| crystal | symmetry | case | method | remark | result |
|---|---|---|---|---|---|
| hafnium(IV) silicate (HfSiO4) | I41/amd | P_Si-V_O, charge -1, atom: O with 1 P at 1.65 Å and 2 Hf at 2.12 to 2.30 Å, 1.6 Å from the defect | HSE06 ΔSCF on r²SCAN geometries | such values missed their lab check | O 1s binding energy shift with respect to the pristine bulk -0.51 eV |
| monoclinic HfO2 | P21/c | Tc on Hf's site, charge +3, atom: O with 1 Tc at 1.80 Å and 2 Hf at 2.27 to 2.32 Å, 1.8 Å from the defect | r²SCAN ΔSCF | such values missed their lab check; less sure, as charge may have moved towards the hole | O 1s BE shift referenced to the same crystallographic site in the pristine host 1.84 eV; O 1s XPS chemical shift vs. the mean of all oxygen sites in the defect-free crystal 1.59 eV; final-state contribution to the O 1s core-level shift relative to the same site in the perfect crystal -1.10 eV |
| amorphous gallium zinc oxide with an atomic Ga:Zn ratio of 1:5 | - | O atom (neighbours Zn at 1.82 Å (which has 4 O), Zn at 1.88 Å (4 O), Zn at 1.92 Å (4 O); 3.14 Å from the defect) at an O vacancy holding one H (charge +1; as H on metal; the missing O was bonded to 4 Zn; nearest metals Zn at 1.8 Å, Zn at 1.9 Å, Zn at 2.6 Å, Zn at 2.7 Å and Zn at 3.1 Å) | HSE06 ΔSCF on r²SCAN geometries | not checked against measurements; a learned potential made the glass; without the cell's charged background, about 0.2 eV higher per unit of positive charge | O 1s core-level binding energy shift relative to the O average in the defect-free film -0.69 eV |
| amorphous In-Ga-Zn oxide (In:Ga:Zn = 3:1:1) | - | O atom (neighbours Ga at 1.93 Å (which has 5 O), In at 2.07 Å (6 O), In at 2.19 Å (6 O)), defect-free, quenched sample 7 | LAK ΔSCF on r²SCAN geometries | not checked against measurements; a learned potential made the glass | O 1s core-level binding energy shift relative to the O average in the defect-free film -0.72 eV |
| amorphous 1:3:6 indium-gallium-zinc oxide | - | O atom (neighbours Zn at 1.89 Å (which has 4 O), Zn at 1.89 Å (4 O), In at 2.02 Å (5 O)), pristine, quenched model 7 | r²SCAN ΔSCF | not checked against measurements; a learned potential made the glass | O 1s core-level binding energy shift relative to the O average in the defect-free film -0.64 eV |
| amorphous 2:3:1 indium-gallium-zinc oxide | - | O atom (of a hydroxyl; neighbours Zn at 1.94 Å (which has 5 O), In at 2.05 Å (6 O), In at 2.52 Å (6 O); H at 1.004 Å; 1.0 Å from the defect) at interstitial H (charge -1; as a hydroxyl; nearest metals Ga at 2.3 Å, Zn at 2.5 Å, In at 2.6 Å, Ga at 3.1 Å and In at 3.1 Å) | LAK ΔSCF on r²SCAN geometries | a learned potential made the glass; metals trap two of the electrons, and in HSE06 such forms are almost never as stable as charge +1; includes a lasting rearrangement of the glass; without the cell's charged background, about 0.2 eV higher per unit of positive charge | O 1s core-level binding energy shift relative to the O average in the defect-free film 1.19 eV |
| Si(111)–SiO2 interface | - | O atom (bonded to 2 Si at 1.60 Å with an angle of 134°; 3.0 Å from the defect's centre; 5.2 Å into the amorphous SiO2 from the other interface) at interstitial H (charge -1; 6.0 Å into the amorphous SiO2 from the interface) in a stack | HSE06 ΔSCF | atoms' shifts narrowly missed their lab check; one small model of the interface | O 1s core-level shift (CLS) referenced to the same atom in the defect-free cell -0.73 eV |
| amorphous Al2O3 on amorphous InGaZnO4 | - | O atom (bonded to 3 In at 2.06 to 2.19 Å and 1 Zn at 2.13 Å; 3.3 Å from the defect's centre; 5.1 Å into the amorphous InGaZnO4 from the interface) at an O vacancy with added N (charge -1; 2.5 Å into the amorphous InGaZnO4 from the interface) in a stack | PBEsol ΔSCF on HSE06 geometries | atoms' shifts narrowly missed their lab check; one small model of the interface; includes a wider rearrangement of the stack | O 1s core-electron binding energy shift (ΔCEBE), zeroed at the interior average of the amorphous InGaZnO4 film without the defect -0.15 eV; initial-state part of ΔEB(O 1s) w.r.t. the mean EB of interior sites in amorphous InGaZnO4 with the defect absent -0.10 eV; O 1s CLS, screening part (ref. mean line inside defect-free a-InGaZnO4) -0.05 eV |
| W(001)/orthorhombic Hf0.5Zr0.5O2/W(001) stack | - | O atom (bonded to 2 W at 2.05 to 2.18 Å and 2 Hf at 2.14 to 2.21 Å; 3.9 Å from the defect's centre; 1.6 Å into the orthorhombic Hf0.5Zr0.5O2 from the electrode's outer plane that the polarization points towards) at F on O's site (2.1 Å into the orthorhombic Hf0.5Zr0.5O2 from the electrode's outer plane that the polarization points towards) in a stack | PBEsol ΔSCF on r²SCAN geometries | atoms' shifts narrowly missed their lab check; one small model of the interface; the shift's zero is unsure by a few tenths of an eV | ΔBE O 1s vs. the mean reference line at 3 to 5.5 Å from the metal in pristine o-Hf0.5Zr0.5O2 0.20 eV; initial-state part of the O 1s shift (relative to the mean line 3 to 5.5 Å from the metal in the orthorhombic Hf0.5Zr0.5O2 without the defect) 0.75 eV; final-state (screening) part of the O 1s shift (relative to the mean line 3 to 5.5 Å from the metal in the orthorhombic Hf0.5Zr0.5O2 without the defect) -0.55 eV |
| amorphous In-Zn oxide (In:Zn = 5:1) | - | O atom (neighbours In at 2.08 Å (which has 4 O), In at 2.20 Å (5 O), In at 2.23 Å (5 O), In at 2.23 Å (6 O); 2.69 Å from the defect) at an O vacancy holding one H (charge +1; as H on metal; the missing O was bonded to 2 In and 2 Zn; nearest metals Zn at 1.9 Å, In at 2.2 Å, In at 2.3 Å, Zn at 2.7 Å and In at 3.8 Å) | r²SCAN ΔSCF | not checked against measurements; a learned potential made the glass; without the cell's charged background, about 0.2 eV higher per unit of positive charge | O 1s core-level binding energy shift relative to the O average in the defect-free film 0.19 eV |
| (0001) surface of β-Si3N4 with NH2 and NH coverages of 6.0 and 6.0 nm⁻² | - | O atom (in C4H10O2Sb; bonded to C and Sb; one of 2 alike) of the adsorbed product of the step N-H* + Sb(OEt)3 → N-Sb(OEt)2* + EtOH, at a coverage of 0.67/nm² | PBEsol ΔSCF on r²SCAN+rVV10 geometries | not checked against measurements; the product may have lower forms; less sure, as electrons probably drifted into a level that the hole pulls down | core-level O 1s binding-energy shift (relative to O bonded to C and Sb in gaseous Sb(OEt)3) -1.66 eV |
| amorphous indium zinc oxide with an atomic In:Zn ratio of 1:3 | - | O atom (of a hydroxyl; neighbours Zn at 1.97 Å (which has 5 O), Zn at 2.00 Å (4 O), Zn at 2.02 Å (4 O); H at 1.000 Å; 1.0 Å from the defect) at interstitial H (charge -1; as a hydroxyl; nearest metals Zn at 2.2 Å, Zn at 2.4 Å, Zn at 2.5 Å, Zn at 2.5 Å and Zn at 2.6 Å) | LAK ΔSCF on r²SCAN geometries | a learned potential made the glass; it may ionize in a larger cell; metals trap two of the electrons, and in HSE06 such forms are almost never as stable as charge +1; without the cell's charged background, about 0.2 eV higher per unit of positive charge | O 1s core-level binding energy shift relative to the O average in the defect-free film 1.15 eV |
| HfO2/SiO2 on strained Si0.5Ge0.5(001) with the in-plane lattice constant of Si | - | O atom (bonded to 2 Si at 1.64 to 1.65 Å with an angle of 167°; 2.6 Å into the amorphous SiO2 from the Si0.5Ge0.5/SiO2 interface at the channel's lower face) in a stack | r²SCAN ΔSCF on HSE06 geometries | atoms' shifts narrowly missed their lab check; one small model of the interface; the alloy is an ordered stand-in | shift in oxygen 1s binding energy from the average for atoms inside the amorphous SiO2 layer atop the channel 0.15 eV |
| hexagonal La2O3(0001) hydroxylated to 10.0 OH groups/nm² | - | surface O atom (bonded to 2 H and 2 La; donating an H bond to O; 0.2 Å above the adsorbate-free surface's top heavy atom) beside reacted B2H6 (rearranged), at a coverage of 0.83/nm² | PBEsol ΔSCF on r²SCAN+rVV10 geometries | its lab check passed, but had no case like this; one of several forms of this termination; the surface is metastable, as it has a lower form; the substrate's O line converged slowly; other products may be lower; a little less sure, as it converged slowly | O 1s BE shift from the substrate signal 3.94 eV |
| heterostructure of SiO2 on 4H-SiC with (11-20) substrate orientation | - | O atom (bonded to 2 Si at 1.61 to 1.62 Å with an angle of 116°; 4.1 Å from the defect's centre; 1.4 Å into the amorphous SiO2 from the interface) at Si on C's site (charge 0; 2.0 Å into the 4H-SiC from the interface) in a stack | r²SCAN ΔSCF on HSE06 geometries | atoms' shifts narrowly missed their lab check; one small model of the interface | O 1s core-electron binding energy shift (ΔCEBE), zeroed at the interior average of the amorphous SiO2 film without the defect -0.84 eV |
| bare (111)-oriented copper surface | - | O atom (bonded to H and O, and to Cu of the surface) of intact adsorbed HO2, at a coverage of 1.14/nm² | PBEsol ΔSCF on r²SCAN+rVV10 geometries | not checked against measurements; at best metastable, as a reacted form is lower | XPS chemical shift of O 1s vs. O bonded to 2 H in H2O(g) (adsorbate-free surface work function added) -3.02 eV |